When monoclinic Y3CuZn3 (C2/m) is calculated with DFT (r2SCAN), the mean atomic volume is 21 Å^3/atom.
When V3(P2O7)2 (P21/c) is calculated with r²SCAN+U, the mean atomic volume is 12 Å^3/atom.